DFT results

La4SOSe4 (Amm2, #38)
functional: vdW-DF-cx
remark: doubtful: it includes the strain energy of another functional's geometry
formation energy referenced to the Cmcm phases of La2SSe2 and La2OSe2: -24.46 meV atom⁻¹